First-principles data

nickel (#225), [011] step on the (100) surface, vicinal model: unreconstructed (7 -1 1), single-height steps, terrace width = 8.6 Å by r2SCAN+rVV10 on rescaled PBEsol geometries (remark: this method missed its lab check) → step formation energy E<sub>step</sub> per unit cell along the step 182 meV, step energy per unit length 74.3 meV/Å